gaseous Ni(EtCp) (name: (ethylcyclopentadienyl)nickel) was studied in ωB97M-V//ωB97X-D3(BJ) (remark: a ground state's spin is unsure), where its Ni(4s) character of the attached electron's orbital at the anion's equilibrium geometry equals 74 %, its fraction of the excess-electron orbital not spanned by the occupied free-atom shells at the anion equilibrium geometry equals 21 % and its rms radius of the added electron's orbital at the anion equilibrium geometry equals 2.3 Å.